DFT results

compound & space group & functional & remark & energy relative to the composition-weighted average of Cu2GeS2Se and Cu2PbS2Se in their Imm2 forms [meV per atom] \\
\hline
Cu4PbGeS4Se2 & Cm & WC & doubtful: it includes the strain energy of another functional's geometry & 13.33 \\